r2SCAN meta-GGA run on low-density non-crystalline InGaZnO4 (mass density 5.53 g/cm³), H atom (neighbours Ga at 1.64 Å (which has 3 O), Zn at 1.74 Å (4 O); nearest O at 2.54 and 2.68 Å) at an O vacancy holding two H (charge +2; as one H on metal and a hydroxyl; the missing O was bonded to 1 Ga and 2 Zn; nearest metals Ga at 2.1 Å, Zn at 2.2 Å, Zn at 2.5 Å, Zn at 3.3 Å and Ga at 3.9 Å) (remark: such values missed their lab check, which had only other elements; a learned potential made the glass) finished: ²H quadrupolar coupling constant (C_Q) = 0.077 MHz, asymmetry parameter of the nuclear quadrupole interaction = 0.26